the zirconium niobium tungsten nitride ZrNb$_2$WN$_4$ [P3m1] was studied in optB88-vdW, where its average DOS within approximately ±0.4 eV of the Fermi level equals 0.315 states/eV per atom. The (001) surface of Rb2CdF4 [I4/mmm] (6.9 Å film) was studied in DFT-HSE06, where its IP equals 6.84 eV. A niobium-on-antimony substitution (Nb$_\text{Sb}$) in Sb$_2$Se$_2$Te [R$\bar{3}$m] (1/14 substitution) was studied in SevenNet-0 (machine-learned potential) (remark: doubtful: it includes the strain energy of another functional's geometry), where its substitution energy equals -0.92 eV. Within DFT-PBEsol, the (110) surface of Heusler AlV$_3$ (film 8.5 angstroms in thickness) is found to have a surface energy σ of 2.42 J m-2. Within DFT-HSE06, the (001) surface of intermetallic SrMg$_4$ [I4/m] (film 10.6 angstroms in thickness) is found to have an average DOS within approximately ±0.2 eV of the Fermi level of 0.572 states/eV per atom. A gallium-on-germanium substitution (Ga$_\text{Ge}$) (9-fold site) in yttrium germanide Y$_5$Ge$_6$ [Cmmm] (16.7% Ga substitution) was studied in DFT-r2SCAN, where its average DOS within approximately ±0.4 eV of the Fermi level equals 0.469 states/eV per atom. A tin-on-gallium substitution (Sn$_\text{Ga}$) in copper mercury gallium selenide CuHg$_2$GaSe$_4$ [I$\bar{4}$] (1/5 substitution) was studied in DFT-r2SCAN, where its lattice parameter a equals 5.963 angstrom, its lattice parameter c equals 11.64 angstrom, its average bond length at the dopant site (4 nearest neighbors) equals 2.644 angstrom and its relative change in mean atomic volume equals 1.921 %. Within DFT-PBEsol, intermetallic Mg$_4$Pt$_5$Al [P4/mmm] is found to have an average DOS within approximately ±0.4 eV of the Fermi level of 0.246 states/eV per atom.